With r2SCAN, we obtain for Ta at the Σ17 (530)[001] symmetric tilt grain boundary in bcc Mo (one solute atom per 0.87 nm²) (remark: this method missed its lab check) a solute segregation energy to the lowest-energy site from a substitutional site in bulk Mo (negative if bound) of -0.10 eV.